Computed values

| Crystal | Theory | Energy difference ΔE with respect to the starting configuration [eV] |
|---|---|---|
| Si: the Si(001) surface with 3 Ge and 1 Si added, structure a57764 | DFT (r2SCAN) | -0.98 |